ZnI₂/Mo(110) adsorption system by detailed balance with unit sticking on RPBE//rev-vdW-DF2 (remark: the same calculation in rev-vdW-DF2 missed its lab check on binding energies; a bond is so stretched that an adsorbate may be little more than its pieces; some starts fell apart, so it may be short-lived) => log₁₀ of the desorption rate coefficient in s⁻¹ at 200 °C -7.7, log₁₀ of the desorption rate coefficient in s⁻¹ at 300 °C -3.6, log₁₀ of the desorption rate coefficient in s⁻¹ at 400 °C -0.7